compound & space group & functional & remark & result \\
\hline
distrontium titanate & Pbam & r²SCAN0+SOC & - & calculated minimum direct band gap 5.312 eV \\
ordered AuMg$_{0.5}$Zn$_{0.5}$As & P$\bar{4}$m2 & GAM & doubtful: it relaxed to a cell whose proportions differ from the given one's by over 8% & softest optical mode frequency at q = 0 (negative if unstable) -62.49 cm-1 \\
ordered Cd$_{0.4}$Zn$_{0.6}$S$_{0.4}$Te$_{0.6}$ & R3m & PET-MAD-S 1.6 (machine-learned potential) & - & single-crystal elastic constant C44 17.44 GPa; Poisson's ratio (Voigt–Reuss–Hill average) 0.323; longitudinal wave speed c$_L$ in a polycrystal 3.787 km/s; S-wave velocity of the polycrystalline material 1.936 km/s; θ$_D$ from elastic constants 214.8 K \\
TaTiMo$_{10}$ & C2/m & GGA-PBEsol & - & bulk modulus B$_0$ 260 GPa \\